Computed values

Task: estimate the rev-vdW-DF2 result for the band of the Si-O stretch of OH bonded to Hf and Si (one mode per cell) at the reacting site after the step O-Hf(NEtMe)(OH)2* + H2O → O-Hf(OH)3* + HNEtMe (earlier: Hf(NEtMe)4 binds at O-H and loses NEtMe as HNEtMe, then H2O replaces the grafted group's NEtMe with OH, releasing HNEtMe (twice)) on α-cristobalite SiO₂(101) with a single-silanol density of 4.9 nm⁻² (slab model with a cell area of 1.6 nm²) (remark: not checked against measurements; the product may have lower forms).
Answer: absolute IR intensity A per cell (E-field perpendicular to the surface) 38 km/mol

Q: What does hybrid DFT (HSE06) give for Cuᵢ–Zr_Hf in baddeleyite-type HfO₂ (charge 0, spin 1/2, about C1 symmetry, nucleus: Hf with 7 O at 2.04 to 2.28 Å, 3.45 Å from the atom with the most spin) (remark: this charge is never the stable one)?
A: The integrated spin magnetization in the atom's Voronoi volume is 0.017 electrons, the local s-channel spin population (PAW-sphere projection) is 0.001 electrons, the atomic p spin population ρp (PAW sphere) is 0.001 electrons and the Nd↑ − Nd↓ in the atom's PAW sphere is 0.016 electrons.

Q: What does HSE06 on r2SCAN geometries give for an O atom (bonded to 1 Ga and 3 Zn; 3.05 Å from the defect) at an O vacancy (charge 0; the missing O was bonded to 1 In, 1 Ga and 2 Zn; nearest metals Zn at 1.6 Å, Zn at 1.7 Å, In at 2.2 Å, Ga at 2.4 Å and Zn at 2.8 Å) in amorphous indium gallium zinc oxide with an atomic ratio of In:Ga:Zn = 1:3:6 (remark: such values missed their lab check; a learned potential made the glass)?
A: The ¹⁷O C_Q is 3.72 MHz.

Task: estimate the PBEsol on HSE06 geometries result for W_Hf–Al_Hf in Hf1 O4 Zr1 (space group Pc) (polar orthorhombic phase, Hf and Zr in alternate (001) planes, charge -1, spin 1, about C1 symmetry, nucleus: O with 1 W at 2.09 Å, 2 Zr at 2.14 to 2.29 Å and 1 Hf at 2.25 Å, 2.09 Å from the atom with the most spin).
Answer: ¹⁷O hyperfine coupling (Axx + Ayy + Azz)/3 1.82 MHz, ¹⁷O dipolar hyperfine coupling T (A∥ = a_iso + 2T) 1.87 MHz and integrated spin magnetization in the atom's Voronoi volume 0.070 electrons

Task: estimate the RPBE//rev-vdW-DF2 result for CH₃OH on N(CH₃)₂-precovered Mo(110) (4.5 N(CH₃)₂/nm²) (periodic surface cell of 1.12 square nanometres) (remark: the same calculation in rev-vdW-DF2 missed its lab check on clean surfaces).
Answer: energy of adsorption (negative = exothermic) 0.21 eV

Q: What does r2SCAN ΔSCF on r2SCAN+rVV10 geometries give for an O atom (in ClMoO2; bonded to Mo, and to Co of the surface) of the adsorbed product of the step MoO2Cl2 → MoO2Cl* + Cl* on bare Co(0001) (coverage 1.19 per nm²) (remark: not checked against measurements; the product may have lower forms)?
A: The O 1s BE shift (after adding the work function of the surface without adsorbates, reference: O attached to Mo in MoO₂Cl₂ vapor) is -3.36 eV, the O 1s BE shift, initial-state part (adsorbate-free surface WF added, reference: O bonded to Mo in gas-phase MoO₂Cl₂) is -0.35 eV and the electronic relaxation part of the work-function-corrected oxygen 1s XPS shift vs. O attached to Mo in MoO₂Cl₂ vapour (Φ of the adsorbate-free surface added) is -3.01 eV.

Task: estimate the LAK on r2SCAN geometries result for Zr-substituted α-Ga₂O₃ (R-3c, 1.56% Zr on the Ga site, 6.5×10²⁰ cm⁻³) (periodically doped with neutral impurities, r2SCAN cell parameters from before doping, excluding SOC) (remark: not checked against measurements).
Answer: EF − EC (rigid-band approximation, undoped host at the same electron concentration) 0.864 eV and density of states at EF with the host bands unperturbed and EF shifted to give the same electron concentration 1.3e+21 per eV per cm³

Task: estimate the PBEsol on HSE06 geometries result for S_P–O_P in zinc-blende GaP (charge +1, spin 1/2, about Cs symmetry, nucleus: P with 4 Ga at 2.34 to 2.37 Å, 6.03 Å from the atom with the most spin) (remark: this charge is never the stable one).
Answer: integrated spin magnetization in the atom's Voronoi volume 0.012 electrons